Calculated properties

compound; symmetry; case; functional; remark; result
ZrS2; #166; +1% biaxial strain in (0001), no Poisson relaxation; GW (G0W0 from r2SCAN); -; calculated smallest direct gap 2.540 eV
Au2GeSSe2; #36; -; DFT (PBEsol); -; electron band mass 0.39 m_0
Ga3BP4; P-4m2; -; PBEsol on HSE06 bands+SOC; -; "one-third of the trace of the electron mobility tensor at 300 K 186.6 cm2/V·s; mobility of electrons within the basal plane at T = 300 K 279.7 cm2/V·s; μe,∥c (300 K) 0.501 cm2/V·s; μh (300 K, directional average) 491.6 cm2/V·s; 300 K ab-plane hole mobility μh 491.6 cm2/V·s; hole mobility parallel to c at T = 300 K 491.5 cm2/V·s"
GaAlAsSb; Pmm2; -0.8% biaxial strain in the (001) plane; DFT (r2SCAN); -; "longest Sb–X distance (X = first-shell neighbor) 2.630 angstrom; lattice strain perpendicular to the (001) planes 0.698 %"
Ta3NbCo2; #42; -; DFT (r2SCAN); -; V/N 15.3 Å^3/atom
Sr3SeO6; #148; lattice fixed to that of Ba3SeO6; DFT (r2SCAN); -; calculated E_gap 2.49 eV
Hg3PbSe4; #215; -; DFT (LDA); doubtful: the gap is so narrow that the bands may be inverted; directional harmonic mean hole mass ⟨1/mh*⟩⁻¹ 1.241 m_0
MgVO3; #63; [001] axis strained uniaxially by -1%; hybrid DFT (HSE06); -; "lattice constant a 5.257 angstrom; b-axis lattice constant 10.12 angstrom; c lattice constant 5.165 angstrom; ρ 2.979 g/cm³; mean nearest-neighbor separation 1.815 angstrom; shortest bond length from V to its first coordination sphere 1.635 angstrom"